DFT results

Formula; Symmetry; Method; Result
BaZnGaAl₂; #107; r²SCAN; "NN Zn–Al separation 2.65 Å; NN Zn–Ga separation 2.69 Å; NN Ba–Ga separation 3.38 Å"
BaTc2F11; I4/mcm; r²SCAN; "NN Tc–F separation 1.82 Å; NN Ba–F separation 2.69 Å"